DFT results

compound  space group  theory  unit-cell parameter a [Å]  lattice constant c [Å]  calculated density [g cm⁻³]  average nearest-neighbor distance [Å]  min. internuclear distance [Å]
MgAgCu2  I-4m2  r2SCAN  3.860  7.768  7.438  2.730  2.730